Computed values

Task: estimate the ωB97M-V//ωB97X-D3(BJ) (ωB97X-V for some structures) result for the gas-phase reaction MoOF4 + Si(OH)(NH2)3 → MoO(OSi(NH2)3)F3 + HF (second reactant: a molecular model of a silanol on nitride; surface modeled: silicon nitride) (remark: not checked against measurements; the new group bends back onto the metal, which a surface may not allow).
Answer: reaction enthalpy at 298 K -43.1 kJ/mol, Gibbs energy of reaction at 100 °C and 1 bar -27.7 kJ/mol, Gibbs energy of reaction at 200 °C and 1 bar -23.3 kJ/mol, Gibbs energy of reaction at 300 °C and 1 bar -18.9 kJ/mol and Gibbs energy of reaction at 400 °C and 1 bar -14.5 kJ/mol

Q: What does r²SCAN give for an O atom (bonded to 2 In and 1 Ga; 2.71 Å from the defect) at an O vacancy holding one H (charge +1; as H on metal; the missing O was bonded to 1 In and 2 Ga; nearest metals Ga at 1.9 Å, Ga at 2.0 Å, In at 2.3 Å, In at 3.3 Å and Ga at 3.5 Å) in amorphous In-Ga-O with In:Ga = 1:2 (remark: not checked against measurements; a learned potential made the glass; without the cell's charged background, about 0.2 eV higher per unit of positive charge; with the core hole its sign may differ)?
A: The initial-state O 1s binding-energy shift (relative to its element's mean in the defect-free film) is -0.41 eV and the initial-state O 1s binding-energy shift (relative to the same atom without the defect) is 0.19 eV.

Q: What does HSE06-D3(BJ)//r2SCAN+rVV10 give for the reaction [C4H9S]* + HfI4 → I* + [C4H9S]HfI3 at a full inhibitor layer of butanethiol (bound by BuSH + OH* → C4H9S* + H2O; 3.3 per nm²), less one molecule per cell, on amorphous HfO2 with 6.7 OH per nm² (1.19 nm² cell) (remark: not checked against measurements; from a constrained structure, not a true saddle; one patch of a glass that a learned potential made)?
A: The transition-state energy (relative to the separated reactants) is -1.94 eV and the activation barrier (from the adsorbed state) is 0.09 eV.

Q: What does HSE06 on r2SCAN geometries give for an O atom (bonded to 1 In and 2 Ga at 1.81 to 2.08 Å) in low-density amorphous InGaZnO4 (4.75 g/cm³) (defect-free, quenched sample 4) (remark: such values missed their lab check; a learned potential made the glass)?
A: The quadrupole coupling C_Q of ¹⁷O is 4.22 MHz.

Q: What does r²SCAN give for the Si adatom on a MnP-type PdSi(011) surface whose outermost layer is silicon (ideal cut, lowest-energy termination) (remark: not checked against measurements; this ideal face wouldn't be stable in equilibrium)?
A: The Vineyard attempt frequency (along [100]) is 18 THz and the magnitude of the saddle's imaginary frequency (along [100]) is 2.2 THz.

Q: What does r²SCAN give for polar orthorhombic (Pca21) HfO2 with La on 3.12% of the cation sites and F on 1.56% of the anion sites (stress-free, one quasi-random Hf31LaO63F cell, uniform polarization reversal with the polar and spacer layers swapping roles) (remark: not checked against measurements)?
A: The switching barrier is 61.7 meV per formula unit, the energy of the reversed state relative to the start, with the dopants left in place is 13.0 meV per formula unit and the spontaneous polarization (half the charge switched along c) is 50.3 μC/cm².

Task: estimate the r2SCAN+rVV10//rev-vdW-DF2 result for CHNH(a) → HCN(a) + H(a) on the Si-terminated (111) face of TiSi2, Strukturbericht C54 (remark: not checked against measurements).
Answer: reaction energy (each species adsorbed separately) 0.39 eV

Q: What does ωB97M-V/SMD//B3LYP-D4 with 12 explicit outer waters give for the complexation of aqueous [Ti(OH)4(H2O)2] by C8H6O4 to form [Ti(C8H5O4)(OH)3(H2O)2] with loss of H2O (ligand, in any protonation state: phthalate) (remark: not checked against measurements, and ωB97M-V/SMD's mean absolute error on binding constants is 1.8 log units)?
A: The log10 of the equilibrium constant at 25 °C is 8.4 and the standard Gibbs energy of reaction at 25 °C is -47.9 kJ/mol.

Q: What does r2SCAN+rVV10 give for an O atom (in C2H4O; bonded to C, and to Si of the surface) of reacted MeCHO (inserted into a surface Si-N bond) on amorphous Si3N4 surface with 4.3 NH2 and 4.3 NH groups per nm² (coverage 0.86 per nm²) (remark: one small patch, and a learned potential made the glass; the surface is metastable, as it has a lower form; other products may be lower)?
A: The bond length O-C is 1.44 Å, the bond length O-Si (to the surface) is 1.67 Å and the height above the adsorbate-free surface's top heavy atom is -0.6 Å.

Q: What does HSE06-D3(BJ)//r2SCAN+rVV10 give for the etch step (*Ge)3GeH + H2O(g) → (*Ge)2GeH(OH) + *GeH (H2O breaking the Ge-Ge back bond) on H-covered Ge(111) with one adatom bound to each topmost Ge (1.25 nm² cell) (remark: its k-points omit Γ, so the gap may be too wide)?
A: The theoretical gap of the thin slab with its surface states (before the step) is 1.82 eV, the highest occupied level of the slab (before the step, relative to vacuum) is -4.86 eV, the lowest unoccupied level of the slab (before the step, relative to vacuum) is -3.04 eV, the theoretical gap of the thin slab with its surface states (at the transition state) is 1.76 eV and the theoretical gap of the thin slab with its surface states (with the products adsorbed) is 1.88 eV.

Q: What does r2SCAN+rVV10 give for an individual Mo adatom on Cu(111) in the presence of 0.25 ML of coadsorbed S (remark: not checked against measurements; the added element's arrangement is assumed)?
A: The hopping diffusion barrier in the easiest direction is 1.270 eV.

Q: What does r²SCAN give for the 10 non-hydroxyl O atoms (those within 4 Å of the defect) at interstitial H (charge -1; as a hydroxyl; nearest metals Zn at 2.3 Å, Ga at 2.4 Å, Ga at 2.4 Å, In at 2.8 Å and In at 3.2 Å) in a-InGaZnO (In:Ga:Zn = 1:3:2) (remark: not checked against measurements; a learned potential made the glass; metals trap two of the electrons, and in HSE06 such forms are almost never as stable as charge +1; includes a lasting rearrangement of the glass; without the cell's charged background, about 0.2 eV higher per unit of positive charge)?
A: The mean initial-state O 1s binding-energy shift (relative to the same atoms without the defect) is 0.16 eV.

Task: estimate the transition-state theory with Eckart tunneling on r2SCAN-D4//ωB97X-D3(BJ) result for gas-phase silyl group transfer between WCl5 and Si2H6 producing W(SiH3)Cl4 and SiH3Cl (remark: not checked against measurements; strong spin-orbit coupling is left out).
Answer: log10 of the rate constant in cm³ molecule⁻¹ s⁻¹ (100 °C, high-pressure limit) -28.9, log10 of the rate constant in cm³ molecule⁻¹ s⁻¹ (200 °C, high-pressure limit) -25.9, log10 of the rate constant in cm³ molecule⁻¹ s⁻¹ (300 °C, high-pressure limit) -23.9 and log10 of the rate constant in cm³ molecule⁻¹ s⁻¹ (400 °C, high-pressure limit) -22.5

Task: estimate the PBEsol on HSE06 geometries result for Al on C's site in C [Fd-3m] (charge 0, spin 1/2, about C3v symmetry).
Answer: net spin on all the Al atoms 0.05 electrons and net spin on all the C atoms 0.95 electrons

Q: What does r2SCAN+rVV10 give for the 180° domain wall on (11-20) in wurtzite GaP (the armchair inversion boundary) (remark: this method missed its lab check)?
A: The expansion across the wall is 9 pm.

Task: estimate the GGA-PBEsol result for Mg-substituted wurtzite ZnO (50% of all cation sites) with neighboring c-plane cation layers filled one by one (stress-free, Zn24Mg24O48 cell) (remark: not checked against measurements).
Answer: static permittivity perpendicular to c (at fixed strain) 7.60 and static permittivity along c (at fixed strain) 8.24

Task: estimate the RPBE result for the Zr atom adsorbed on Si-terminated C49-ZrSi2(021) (ideal cut) (remark: the same calculation in r2SCAN missed its lab check on pure metals' adatoms; a lower path may exist; a lower form of the defect may exist; uses lower magnetic states in which it wasn't relaxed; another, rearranged cut of this plane is lower; this ideal face wouldn't be stable in equilibrium).
Answer: migration barrier (across [100]) 1.63 eV and activation energy of diffusion, formation plus migration (across [100], stoichiometric crystal at 300 °C) 3.43 eV

Task: estimate the HSE06 ΔSCF on r2SCAN+rVV10 geometries result for an O atom (in C2H4O2; bonded to C, and to Si of the surface; accepting an H bond from O) of reacted acetic acid (turned into C3H7O2 (with CH3 from the slab, on Si)) on SiO2(101) (α-cristobalite, OSiMe3: 2.4 nm⁻², OH: 2.4 nm⁻²) (coverage 0.61 per nm²) (remark: its lab check passed, but had no case like this; one of several forms of this termination; other products may be lower).
Answer: core-level O 1s binding energy (from the vacuum level of the adsorbate-free surface, calibrated to one measured line) 536.85 eV and core-level O 1s binding-energy shift (relative to the substrate's own line) -0.38 eV

Task: estimate the B2GP-PLYP-D3(BJ)//ωB97X-D3(BJ) result for gaseous NbH2 (name: niobium dihydride) (remark: the doublet is spin-contaminated, so the true gap may differ much).
Answer: electronic energy of the doublet relative to the quartet 0.47 eV

Q: What does r2SCAN ΔSCF on r2SCAN+rVV10 geometries give for a clean (110)-oriented IrO2 surface (remark: its lab check passed, but had no case like this; the thin slab distorts)?
A: The core-level O 1s binding energy (interior line, in the bulk, from the Fermi level, calibrated to one measured line) is 530.08 eV.

Task: estimate the r2SCAN + T-matrix and Boltzmann transport result for Ti_{Al} in AlN (charge +1, no free-carrier scattering, 1e20 defects/cm³, averaged over directions) (remark: this method missed its lab check on dopants that give free carriers; the defect's scattering is probably a little low).
Answer: lattice thermal conductivity at 300 K (free paths limited by boundaries to 20 nm) 32.0 W/(m K), lattice thermal conductivity at 300 K (free paths limited by boundaries to 100 nm) 75.0 W/(m K) and lattice thermal conductivity at 300 K (free paths limited by boundaries to 1000 nm) 142 W/(m K)

Q: What does r²SCAN give for a Zn atom (neighbours O at 1.88, 1.93 and 1.93 Å; nearest metal Ga at 3.09 Å; 2.0 Å from the defect) at an O vacancy (charge +1; the missing O was bonded to 1 In, 1 Ga and 1 Zn; nearest metals Ga at 2.0 Å, Zn at 2.0 Å, In at 2.9 Å, Ga at 3.1 Å and Ga at 3.2 Å) in a-InGaZnO (In:Ga:Zn = 1:2:1) (remark: not checked against measurements; a learned potential made the glass; the isotropic part lacks core polarization; this form is never the stable one in HSE06)?
A: The isotropic ⁶⁷Zn hyperfine coupling is 105 MHz, the principal ⁶⁷Zn hyperfine value (smallest in size) is 97.0 MHz, the principal ⁶⁷Zn hyperfine value (middle in size) is 99.0 MHz and the principal ⁶⁷Zn hyperfine value (largest in size) is 118 MHz.

Q: What does RPBE//rev-vdW-DF2 give for the decomposition of surface-bound CH3C(CH2)C(CH2)(CH3)O to surface-bound CH3C(CH)C(CH2)(CH3)O and hydrogen adatom on Ru(0001)?
A: The activation barrier from the adsorbed reactant is 0.44 eV.

Q: What does r²SCAN give for the bound Ar–vacancy pair, with the vacancy on the Al site, in cubic Al3Sc [Pm-3m, No. 221] (Ar next to 4 Sc and 8 Al)?
A: The vibrational energy ħω of Ar in the fixed host (lowest of three modes) is 15 meV, the vibrational energy ħω of Ar in the fixed host (middle of three modes) is 15 meV and the vibrational energy ħω of Ar in the fixed host (highest of three modes) is 20 meV.

Q: What does scalar-relativistic PBE0 give for the Zr + Tl system (two neutral atoms in free space) (lowest electronic state found, relative to the separate atoms) (remark: not checked against measurements; lacks spin-orbit coupling, which matters here)?
A: The interaction energy (1.1 Å apart) is 180.1 eV, the interaction energy (1.2 Å apart) is 119.1 eV, the interaction energy (1.3 Å apart) is 80.04 eV, the interaction energy (1.4 Å apart) is 54.29 eV, the interaction energy (1.5 Å apart) is 37.06 eV and the interaction energy (1.6 Å apart) is 25.31 eV.

Q: What does RPBE//r2SCAN+rVV10 give for the reaction Ni* + 2 Cl* + 2 SMe2(g) → Ni vacancy + NiCl2(SMe2)2(g) at a top Ni atom (originally bonded to 5 Cl) on (10-14)-oriented NiCl2 surface (1.44 nm² cell) (remark: not checked against measurements; another spin state is close in energy)?
A: The overall reaction energy per atom removed is 0.12 eV.

Q: What does rev-vdW-DF2 with spin-orbit coupling give for PtS2 on H-MoTe2 (antiparallel heterobilayer, AbA BaC stacking) (sites lettered from the bottom, anions in capitals, strained to a common lattice) (remark: not checked against measurements)?
A: The valence band maximum relative to the vacuum above (at K) is -5.339 eV, the share of the valence band maximum on layer 1 from the bottom is 98 %, the share of the valence band maximum on layer 2 from the bottom is 2 %, the conduction band minimum relative to the vacuum above (at 0.70 of the way from Γ to K) is -4.833 eV, the share of the conduction band minimum on layer 1 from the bottom is 11 % and the share of the conduction band minimum on layer 2 from the bottom is 89 %.

Task: estimate the HSE06 on r2SCAN+rVV10 geometries result for wurtzite AlN doped with 50% Sc on the cation sites ((0001) film at +2% biaxial strain, one quasi-random Al24Sc24N48 cell, lowest unconstrained path found for polarization reversal in 48 formula units).
Answer: theoretical band gap (at the transition state) 2.28 eV

Q: What does r2SCAN ΔSCF on HSE06 geometries give for a Si atom (bonded to 1 O at 1.65 Å and 3 C at 1.84 to 1.89 Å; 1.9 Å from the defect's centre; 0.8 Å into the 4H-SiC from the interface) at a C dangling bond (backed by three Si) (charge 0; spin moment 1 μB; 0.9 Å into the 4H-SiC from the interface) in a stack of SiO2 on 4H-SiC(11-20) (remark: atoms' shifts narrowly missed their lab check; one small model of the interface; the mean of any spin-split line; the frozen core made Si's shifts 12% too large in test molecules)?
A: The core-level Si 2p binding-energy shift (relative to the same atom without the defect) is -0.05 eV.

Q: What does r2SCAN on HSE06 geometries give for interstitial Al in alpha-Al2O3 [R-3c] (charge -2, spin 1/2, about C3 symmetry, nucleus: Al with 3 O at 1.81 Å and 1 Al at 2.25 Å, 4.67 Å from the atom with the most spin) (remark: the state is in doubt)?
A: The quadrupole coupling eQVzz/h of ²⁷Al is -10.4 MHz and the net spin on the atom (in its Voronoi cell) is 0.005 electrons.

Task: estimate the RPBE//rev-vdW-DF2 result for AlH(N(CH3)2) adsorbed on Al-terminated θ-CuAl2(001) (remark: the same calculation in rev-vdW-DF2 missed its lab check).
Answer: formation energy (against Al(s), CH4(g), NH3(g) and H2(g)) 1.54 eV

Q: What does DD-PBE0 on r2SCAN geometries give for an interstitial Ge impurity in hydrogenated silicon nitride dielectric (amorphous SiN:H, [H] = 20 at.%) (charge +4, Fermi level at mid-gap, mean over cells' lowest sites) (remark: not checked against measurements; the glass is a bond-switching model; the guest binds to a flaw of the glass in some cells)?
A: The solution energy (against a free Ge atom) is 4.20 eV.